Simulation summary

- a single Ir adatom on Ni(111) under 1.5% of biaxial tension: RPBE adatom–Ni bond length (shortest) at the most stable site 2.34 Å, height above the topmost atom of the clean surface at the most stable adsorption site 1.76 Å, Bader partial charge at the energetically preferred site -0.33 e, abs(μ_spin) on the adatom (Hirshfeld, lowest site) 1.59 μB, relative energy of the hcp site with respect to the fcc site -0.020 eV